DFT results

crystal & space group & system & functional & remark & result \\
\hline
Au$_4$In$_3$MgSr$_2$ & #21 & lithium replacing gold (LiAu) (site 1 of 3), 1 of 12 replaced & mBEEF & doubtful: it includes the strain energy of another functional's geometry & substitution energy 0.25 eV \\
(100)-oriented BiLa$_2$N surface & #129 & 9.5 Å slab & r2SCAN+SOC & - & electron affinity 2.28 eV \\